Simulation summary

| Crystal | Space group | Functional | Result |
|---|---|---|---|
| Ti2NbNi2Zn2 | R-3m | r²SCAN | states at the Fermi level per eV per atom of its element (Ti 3d) 0.71; states at the Fermi level per eV per atom of its element (Nb 4d) 1.42; states at the Fermi level per eV per atom of its element (Ni 3d) 0.44; states at the Fermi level per eV per atom of its element (Zn 3d) 0.013 |
| Ba2AlNpS6 | Fm-3m | r²SCAN | states at the Fermi level per eV per atom of its element (Ba 5d) 0.011; states at the Fermi level per eV per atom of its element (Al 3p) 0.045; states at the Fermi level per eV per atom of its element (Np 6d) 0.032; states at the Fermi level per eV per atom of its element (Np 5f) 1.13; states at the Fermi level per eV per atom of its element (S 3p) 0.067 |
| Ca2Ag2Au | C2/m | r²SCAN | states at the Fermi level per eV per atom of its element (Ca 3d) 0.40; states at the Fermi level per eV per atom of its element (Ag 4d) 0.024; states at the Fermi level per eV per atom of its element (Au 5d) 0.037 |
| Nb9Te2S3 | P21/m | r²SCAN | states at the Fermi level per eV per atom of its element (Nb 4d) 0.63; states at the Fermi level per eV per atom of its element (Te 5s) 0.012; states at the Fermi level per eV per atom of its element (Te 5p) 0.18; states at the Fermi level per eV per atom of its element (S 3p) 0.085 |